Computed values

compound & case & theory & remark & conduction band minimum below the vacuum level [eV] \\
\hline
GeSb2S4 & sheet, -0.5% biaxial strain in its plane & DFT (LDA) & doubtful & 6.10 \\
WS₂ & 2D slab, +3% equibiaxial in-plane strain & MS2 & - & 4.43 \\
ZrTe₂O₈ & 2D slab, at the lattice parameters of ZrMo₂O₈ & revPBE & - & 6.36 \\
W₂Mo₂S₇Se & 2D slab, +2% equibiaxial in-plane strain & hybrid DFT (HSE06) & doubtful & 4.18 \\
NiClBr & 2D slab & DFT (PBEsol) & doubtful & 5.05 \\
Bi₃Sb₃Se₂STe₆ & 2D slab, uniaxial strain ε_yy = +4.5%, y in-plane and ⊥ shortest lattice vector & TPSS & doubtful & 5.11 \\
HfS₂ & 2D slab, uniaxial strain ε_yy = +0.75%, y in-plane and ⊥ shortest lattice vector & DFT (PBEsol) & - & 5.20 \\
GaSe & 2D slab, uniaxial strain ε_xx = +1.5%, x ∥ shortest lattice vector & DFT (PBEsol) & - & 3.89 \\
In₄Se₃S & 2D slab, +1.6% equibiaxial in-plane strain & PW91 & doubtful & 4.67 \\
HfTe₂I₂ & 2D slab & BLYP & - & 3.90 \\
Sb₂Se₃ & 2D slab, +2% equibiaxial in-plane strain & PBEsol+D3 & - & 4.52 \\
CrPS₄ & 2D slab, +1% equibiaxial in-plane strain & DFT (PBE) & - & 5.06 \\
Ba₃ICl₅ & 2D slab & DFT (PBEsol) & doubtful & 2.17 \\
Ge2TeSe & sheet, +2% uniaxial strain along a shortest lattice vector, other dimensions held & DFT (LDA) & doubtful: the k-points may have missed a band edge, or a crossing of bands & 3.90 \\
MnBi₂S₄ & 2D slab & hybrid DFT (HSE06) & - & 4.38 \\
MoSe2 & sheet, +1% uniaxial strain in its plane, at right angles to a shortest lattice vector & DFT (PBEsol) & - & 3.85 \\
ZnGeBr₅Cl & 2D slab & DFT (LDA) & - & 5.65 \\
GeTe & sheet & DFT (LDA) & - & 3.67 \\
ScTeCl & sheet, -1% uniaxial strain along a shortest lattice vector & DFT (LDA) & - & 5.09 \\
FeAu₂SiS₄ & 2D slab & DFT (PBE) & - & 4.66 \\
Hf3S5Se & sheet, +1.5% biaxial strain in its plane & DFT (r2SCAN) & - & 4.97 \\
As₄S₃Te₃ & 2D slab & DFT (PBEsol) & - & 4.75 \\
MoS₂ & 2D slab & DFT (PBEsol) & - & 4.18 \\
WMoS₃Se & 2D slab, uniaxial strain ε_yy = +1.6%, y in-plane and ⊥ shortest lattice vector & DFT (LDA) & doubtful & 4.59 \\